Simulation summary

hybrid DFT (HSE06) run on Rb4ClF3 (Cmmm, orthorhombic) finished: computed Eg = 6.68 eV
r2SCAN+U run on K2SrMnF6 (P21/c, monoclinic) finished: volume = 16.7 A^3/atom
DFT (r2SCAN) run on Na2LiAsS4 (I-42m, tetragonal) finished: n-type DOS effective mass = 0.66 m₀, effective density of states for electrons at T = 300 K = 1.4e+19 cm^-3, energy separation to the next conduction band = 2.33 eV, hole effective mass = 1.5 m₀, hole DOS effective mass = 2.6 m₀, VB effective density of states at 300 K = 1e+20 cm^-3
r2SCAN+rVV10 run on C12H12Cu2O4S4 (P21/c, monoclinic) finished: net magnetic moment μ = 0.00 μ_B/atom
DFT (r2SCAN) run on TiNiIn (P63/mmc, hexagonal) finished: formation energy per atom = -0.29 eV per atom
DFT (r2SCAN) run on La2CuZn7 (P-4m2, tetragonal) finished: Re(ε) at 633 nm = -7.4, imaginary part of the dielectric constant at a wavelength of 633 nm = 14
r2SCAN shifted to the HSE06 gap run on Cs6U5O12(AsO4)4 (P-1, triclinic) finished: photon energy hν at the 1 per micron onset of direct absorption = 4.23 eV, computed blueshift of the absorption onset from the bandgap = 0.05 eV, photon energy hν at the 10 per micron onset of direct absorption = 4.68 eV, direct absorption coefficient at 589 nm = 0.00 per μm, ideal solar cell efficiency η (thickness L = 0.5 μm, direct absorption) = 0.0 %
hybrid DFT (HSE06) run on SrIrF6·2H2O (P21/c, monoclinic) finished: max abs(m) in Ir atomic spheres = 0.53 μ_B
r2SCAN+rVV10 run on Y4SiSbTe2 (P2/m, monoclinic) finished: small-sphere absorption in water over the 400–700 nm range = 14 μm²/μm³, small-sphere absorption in water over the 700–1350 nm range = 4.6 μm²/μm³
r2SCAN+U+rVV10 run on Tl3MnIn3Br8 (R-3m, rhombohedral) finished: EFG Vzz (In) = 2.72 ×10²¹ V/m², asymmetry parameter of the electric field gradient at In = 0.37, magnitude of the In quadrupole coupling constant = 50.7 MHz, highest pure quadrupole resonance frequency of indium = 8.36 MHz
DFT (r2SCAN) run on KNa3TiO4 (P-1) finished: formation energy per atom = -2.30 eV per atom
DFT (r2SCAN) run on AgScO2 (P63/mmc, hexagonal) finished: volume = 13.8 A^3/atom